Simulation summary

According to r2SCAN+rVV10, As1 O3 Y1 [P2_1/m] has a formation energy per atom of -2.64 eV per atom.

At the HSE06+D3 level, Ba2Mg3CdAs4 [P-4m2] shows a volume of 24.3 Å3/atom.